Calculated properties

We ran r²SCAN on Li4Y3BiSe8 (R-3m) and found that its formation energy is -1.67 eV per atom.
We ran r2SCAN+U on WO2 (Fm-3m) and found that its formation energy is -2.03 eV per atom. When WO2 (P21/c) is measured, the formation enthalpy is -570 kJ/mol (298 K).
When RhAsP (P2_1/c) is calculated with r²SCAN, the formation energy is -0.67 eV per atom.
When molybdic oxide (MoO3) (Pna2_1) is calculated with r²SCAN, the formation energy is -2.07 eV per atom. Experimentally, MoO3 (molybdite, Pnma) has a formation enthalpy of -745.2 kJ/mol (298 K).
When PbCu2O2 (C2/c) is calculated with r²SCAN, the formation energy is -0.79 eV per atom.
We ran r²SCAN on Na2PdSe2 (Cmc21) and found that its formation energy is -0.95 eV per atom.
We ran r²SCAN on BaAgF4 (I4/mcm) and found that its formation energy is -2.77 eV per atom.
We ran r²SCAN on Li4Ga3Si3O12Br sodalite and found that its formation energy is -2.52 eV per atom.
When YNiC (P4_2/mmc) is calculated with r²SCAN, the formation energy is -0.47 eV per atom.
We ran r2SCAN+U on CuMnSbO6 (P42nm) and found that its formation energy is -1.42 eV per atom.
When SCOC (Sr2CuO2Cl2) (I4/mmm) is calculated with r²SCAN, the formation energy is -2.38 eV per atom.
We ran r2SCAN+rVV10 on BiCuP2Se6 (R-3) and found that its formation energy is -0.22 eV per atom.
When MgFeTi4O10 (Amm2) is calculated with r2SCAN+U, the formation energy is -3.06 eV per atom.
When CaPO3F·2H2O (P-1) is calculated with r2SCAN+rVV10, the formation energy is -2.10 eV per atom.
When chromium(III) bromide (CrBr3) (R-3) is calculated with r2SCAN+U+rVV10, the formation energy is -1.00 eV per atom. When CrBr3 (R-3) is measured, the formation enthalpy is -427 kJ/mol (298 K).
We ran r²SCAN on Bi5CuS8 (C2) and found that its formation energy is -0.40 eV per atom.